Computed values

With r2SCAN ΔSCF on r2SCAN+rVV10 geometries, we obtain for a surface Ru atom (bonded to 9 Ru, and to Cl of the adsorbate; 1.2 Å below the adsorbate-free surface's top heavy atom) beside reacted HCl (split into Cl (on Ru) and H (on Ru)) on 0.25 ML O(hcp)/Ru(0001)-(2×2) (surface concentration Γ = 0.99 nm⁻²) (remark: other products may be lower) a Ru 3d5/2 core-level binding energy relative to EF (calibrated against one experimental peak) of 279.59 eV, a Ru 3d5/2 binding energy shift relative to the substrate peak of -0.40 eV, an initial-state part of BE(Ru 3d5/2) − BE(substrate Ru 3d5/2) of -0.33 eV and a final-state contribution to the Ru 3d5/2 core-level shift relative to the substrate peak of -0.07 eV.